First-principles data

r2SCAN+D3(BJ)-ATM gives neutral oxygen in an interstitial position (Oᵢ) in monoclinic C₄Hf₅N (space group C2/m, No. 12) (supercell size: 30 atoms, reference: pure elements) (remark: doubtful: it includes the strain energy of another functional's geometry) a ΔEf of 1.1 eV. PET-OMat-S (machine-learned potential) gives a palladium dopant on a platinum site (Pd(Pt)) in hexagonal MoPt₃Ru₃Ta (space group P6̄m2, No. 187) (substituted fraction x = 1/9) a substitution energy of 0.5 eV. PET-OMat-S (machine-learned potential) predicts that tetragonal AlCa₆Zn(100) (space group I4/mmm, No. 139) (10.5 Å thick film) has a γ_surf of 0.5 J/m2. HSE06 hybrid DFT predicts that tetragonal Fe₆Ni₄PdPt (space group P4mm, No. 99) has a density of electronic states g(E) within roughly 0.4 eV on either side of the Fermi level of 0.391 states/eV per atom, a spin polarization around the Fermi energy of -44.33 % and a largest single-site spin moment (m_max) of 3.432 μB. PET-MAD-S 1.6 (machine-learned potential) gives orthorhombic H₆PtSr₂(110) (space group Cmce, No. 64) (5.1 Å thick film) a γ_surf of 0.7 J/m2. r2SCAN meta-GGA predicts that a cadmium dopant on a silver site (Cd(Ag)) (next to 12 Ag) in tetragonal Ag₃Cu₂ (space group P4/mmm, No. 123) (substituted fraction x = 1/24) has a density of electronic states g(E) within roughly 0.4 eV on either side of the Fermi level of 0.271 states/eV per atom. r2SCAN meta-GGA predicts that HfZrTa2Se8 (space group Cm) has a density of electronic states g(E) within roughly 0.4 eV on either side of the Fermi level of 0.385 states/eV per atom. PBEsol+DMFT predicts that tetragonal CuSO₄ (copper sulfate) (space group P4̄2c, No. 112) has a max. long-lived d moment (PM state) of 0.957 μB and a highest instantaneous on-site magnetic moment of the d electrons of 0.983 μB. PET-MAD-S 1.6 (machine-learned potential) predicts that a germanium dopant on an arsenic site (Ge(As)) in trigonal As₂CaCu₂ (space group P3̄m1, No. 164) (substituted fraction x = 1/18) has a substitution energy of 1.0 eV. HISS gives CrB-type GaSc(100) (11.9 Å thick film) a theoretical band-gap energy of 0.0 eV. optB88-vdW gives AlB2-type vanadium diboride a density of electronic states g(E) within roughly 0.4 eV on either side of the Fermi level of 0.400 states/eV per atom. mBEEF predicts that monoclinic BrC₉Si₁₀ (space group Cm, No. 8) (small pair separation) (remark: doubtful: it includes the strain energy of another functional's geometry) has an energy of the pair relative to the two isolated defects of -2.101 eV.